Simulation summary

Fe4Co2PtNi (space group Amm2) by PBEsol → d_max from Co to its first coordination shell 2.870 angstrom
Co5Ni (space group P2/m), -0.75% biaxial strain parallel to (001) by PBEsol → d_max from Co to its first coordination shell 2.461 angstrom, out-of-plane strain ε⊥ for the (001) orientation 0.409 %
Fe2CoNiB4 (space group Pm), +1% biaxial strain in the (010) plane by PBEsol → d_max from Co to its first coordination shell 2.139 angstrom, out-of-plane strain ε⊥ for the (010) orientation -1.034 %
CoPt2NiSi4 (space group Pm), +1% biaxial strain parallel to (001) by PBE → d_max from Co to its first coordination shell 2.835 angstrom, out-of-plane strain ε⊥ for the (001) orientation -0.865 %